formula & symmetry & functional & mean distance from the La site to its 6 nearest neighbours [Å] \\
\hline
BaSrLa$_{2}$Se$_{6}$ & Cm & DFT-r2SCAN & 2.996 \\
LaAsS$_{2}$ & Cm & DFT-PBEsol & 2.856 \\
La$_{6}$SbAs$_{3}$Se$_{2}$ & C2 & DFT-r2SCAN & 3.116 \\
La2AlInO6 & P21/c & DFT-r2SCAN & 2.526 \\
GaLa4PS2 & P2/m, monoclinic & DFT-r2SCAN & 3.026 \\
lanthanum(III) selenide & C2/m & DFT-r2SCAN & 3.028 \\